Computed values

- monoclinic HfO2, Sn–Lu complex (SnHf–LuHf), lowest-energy configuration for each charge state: HSE06 (remark: not checked against measurements) Ω_rel at q = 0 7.5 Å^3
- Si-I, Sn–Ga complex (SnSi–GaSi), lowest-energy configuration for each charge state: r2SCAN Ω_rel at q = 0 14.4 Å^3, biaxial strain coefficient of the formation energy, (001) plane, tensile strain positive, charge state q = 0 -110 meV/%, dE_f/dε for uniaxial stress ∥ [110] (ε > 0 in tension, q = 0, min. over orientations) -79 meV/%, maximum ∂E_form/∂ε over orientations, uniaxial tension along [110] with lateral relaxation, charge state 0 -24 meV/%
- monoclinic ZrO2, N–Ca complex (NO–CaZr), lowest-energy configuration for each charge state: HSE06 (remark: not checked against measurements) relaxation volume of the defect with charge +2, electron chemical potential at the VBM 12.6 Å^3, V_rel (q = +2, EF = CBM) 11.4 Å^3
- α-Al2O3, Al-site La (LaAl), lowest-energy configuration for each charge state: HSE06 (remark: not checked against measurements) Ω_rel at q = 0 18.0 Å^3, biaxial strain coefficient of the formation energy, (001) plane, tensile strain positive, charge state q = 0 -611 meV/%, formation energy change per unit tensile strain under [100] uniaxial stress, defect charge 0 -214 meV/%
- sinoite (Si2N2O), K at an interstitial site (K(i)), in the lowest-energy configuration along its migration path: HSE06 (remark: not checked against measurements) relaxation volume of the defect with charge +1, electron chemical potential at the VBM 9.0 Å^3, V_rel (q = +1, EF = CBM) 18.3 Å^3
- wurtzite GaN in P63mc, Sn on Ga's site next to a vacancy of Ga, in its lowest form at each charge: DD-r2SCAN (remark: not checked against measurements) Ω_rel at q = 0 8.2 Å^3, biaxial strain coefficient of the formation energy, (001) plane, tensile strain positive, charge state q = 0 -185 meV/%, dE_f/dε for uniaxial stress ∥ [100] (ε > 0 in tension, q = 0, min. over orientations) -65 meV/%, maximum ∂E_form/∂ε over orientations, uniaxial tension along [100] with lateral relaxation, charge state 0 -56 meV/%
- 4H-SiC in #186, N–C complex (NC–CSi), lowest-energy configuration for each charge state: HSE06 (remark: not checked against measurements) relaxation volume of the defect with charge +1, electron chemical potential at the VBM -8.7 Å^3, V_rel (q = +1, EF = CBM) -8.3 Å^3, rate of change of the formation energy with equibiaxial tensile strain in (001), charge +1, Fermi level at the top of the valence band 122 meV/%, minimum ∂E_form/∂ε over orientations, uniaxial tension along [100] with lateral relaxation, charge state +1, Fermi level at Ev -3 meV/%, max ∂E_form/∂ε for [100] uniaxial stress, tension positive, maximum taken over orientations, charge state q = +1, εF = VBM 150 meV/%
- α-quartz SiO2, S–S complex (SO–SO), lowest-energy configuration for each charge state: r2SCAN (remark: not checked against measurements) Ω_rel at q = 0 38.7 Å^3, biaxial strain coefficient of the formation energy, (001) plane, tensile strain positive, charge state q = 0 -160 meV/%, dE_f/dε for uniaxial stress ∥ [100] (ε > 0 in tension, q = 0, min. over orientations) -87 meV/%, maximum ∂E_form/∂ε over orientations, uniaxial tension along [100] with lateral relaxation, charge state 0 -39 meV/%